First-principles data

RhVO4 [Pnc2] by r2SCAN -> distance to the next valence band 0.90 eV